a-SiCN:H with 39 at.% H (modeled as Si₃₆N₂₂C₂₈H₅₄), reaction Si-CH3 + H2 → Si-H + CH4 of one molecule with one Si-CH3 bond, attack on Si (linked to 1 H, 3 C) with C leaving (linked to 3 H, 1 Si, at 105°/113°/114° to the breaking bond), for one representative linkage of 1.87 Å by PBE0-D3(BJ) on r²SCAN+rVV10 geometries (remark: not checked against measurements; the glass is a bond-switching model) => E(pre-reaction complex) − E(empty glass) − E(free molecule) -0.16 eV
organosilicate glass (SiCOH) with 25% of its bridges as Si-CH₂-Si (Si₃₂C₁₆O₄₈H₃₂ model), reaction Si-C + NH3 → Si-NH2 + H-C of one molecule with one Si-C bond, scission of one 1.86 Å bond chosen for its low-lying transition state, with 2 O and 2 C around the attacked silicon and 2 H and 2 Si around the leaving carbon, whose other bonds lie 105°, 106° and 126° from it by r²SCAN+rVV10 (remark: not checked against measurements; the glass is a bond-switching model) => E(pre-reaction complex) − E(empty glass) − E(free molecule) -0.37 eV
SiO₂ (amorphous, Si:OH = 6:1, model formula Si₃₆O₇₅H₆), reaction Si-OH + HF → Si-F + H2O of one molecule with one Si-OH bond, attack at Si with 4 O nearest neighbors, breaking a typical 1.61 Å bond to O, which has 1 H and 1 Si as neighbors and a bond angle of 119° by r²SCAN+rVV10 (remark: not checked against measurements; the glass is a bond-switching model) => E(pre-reaction complex) − E(empty glass) − E(free molecule) -0.43 eV
amorphous phase of SiO₂, reaction Si-O + H2 → Si-H + H-O of one molecule with one Si-O bond, for one representative 1.63 Å Si–O bond, attacked Si coordinated by 4 O, leaving O by 2 Si, Si–O–Si angle 128° by PBE0-D3(BJ) on r²SCAN+rVV10 geometries (remark: not checked against measurements; a learned potential made the glass) => E(pre-reaction complex) − E(empty glass) − E(free molecule) -0.16 eV
silicon-rich amorphous SiN:H containing 13 at.% hydrogen (modeled as Si₅₂N₅₆H₁₆), reaction Si-Si + H2O → Si-OH + H-Si of one molecule with one Si-Si bond, attack at Si bearing 3 N and 1 Si, leaving Si bearing 3 N and 1 Si at 96°, 109° and 122° to the reacting bond, one 2.26 Å bond chosen for low transition-state energy by PBE0-D3(BJ) on r²SCAN+rVV10 geometries (remark: not checked against measurements; the glass is a bond-switching model) => E(pre-reaction complex) − E(empty glass) − E(free molecule) -0.56 eV
hydrogen-free a-SiOC containing 9 at.% carbon (Si₄₂C₁₀O₆₄ cell), reaction Si-O + NH3 → Si-NH2 + H-O of one molecule with one Si-O bond, single typical site: bond length 1.66 Å, Si under attack with 3 O and 1 C neighbors, departing O with 2 Si neighbors and a bond angle of 129° by r²SCAN+rVV10 (remark: not checked against measurements; the glass is a bond-switching model; other bonds change too) => E(pre-reaction complex) − E(empty glass) − E(free molecule) -0.67 eV
borophosphosilicate glass with three B and two P to 14 Si (modelled as Si28B6P4O75), reaction P-O + HF → P-F + H-O of one molecule with one P-O bond, at one 1.56 Å bond picked as typical, with the attacked P bonded to 4 O, and the leaving O to 1 P and 1 Si at an angle of 134° to the bond by rev-vdW-DF2 on r²SCAN+rVV10 geometries (remark: not checked against measurements; the glass is a bond-switching model) => E(pre-reaction complex) − E(empty glass) − E(free molecule) -0.45 eV
porous organosilica glass (SiCOH) with Me/Si = 2/3 (simulation cell: Si₂₇C₁₈O₄₅H₅₄), reaction Si-O + HBr → Si-Br + H-O of one molecule with one Si-O bond, site selected for a low-energy activated complex, Si–O distance 1.64 Å, first shell of 3 O and 1 C for the attacked Si and 2 Si for the leaving O, Si–O–Si = 128° by r²SCAN on r²SCAN+rVV10 geometries (remark: not checked against measurements; the glass is a bond-switching model) => E(pre-reaction complex) − E(empty glass) − E(free molecule) -0.17 eV